oxidative attack of CH3C(O)OOH on the Ge–H bond of the SiGe model cluster GeH2(SiH3)-H in aqueous solution, +3 explicit H2O, 1 M etchant, 1-step oxidation
functional: ωB97M-V/C-PCM//B3LYP-D4
remark: this method missed its lab check; B3LYP-D4 and ωB97M-V disagree, so the saddle may be misplaced; probably too high, as this functional overestimates saddles with a long O-O bond; ωB97M-V's barriers for Ge and SiGe are far above those from measured etch rates
Gibbs energy of activation at 25 °C taken as the largest increase from the reactants or any preceding minimum: 140.7 kJ/mol
log10 of the Eyring rate constant per bond (s⁻¹) at 25 °C and 1 M etchant: -11.9